hybrid DFT (HSE06) run on interstitial H near the interface of orthorhombic Hf0.5Zr0.5O2(100) on amorphous Al2O3, 0.2 Å into the orthorhombic Hf0.5Zr0.5O2 from interface 2, bonded to 1 O at charge +1, bonded to 1 Al at charge -1 (remark: one site in one model; a metastable level; the H stays a proton, with its electrons on the stack's own atoms; this method missed its lab check; includes rebonding) finished: vertical level above valence band of orthorhombic Hf0.5Zr0.5O2 (charge 0 to +1) = 3.34 eV, relaxation energy after the vertical transition (charge 0 to +1) = 1.71 eV, mass-weighted displacement ΔQ between the charge states (+1/0) = 8.9 amu^½ Å